Computed values

Ti₂Co₃NiSi₂Ge₂ in C2 / LDA (remark: doubtful: it includes the strain energy of another functional's geometry) / Ti₂Co₃NiSi₄–Ti₂Co₃NiGe₄ mixing energy (C222 endmembers as reference): 0.910 meV per atom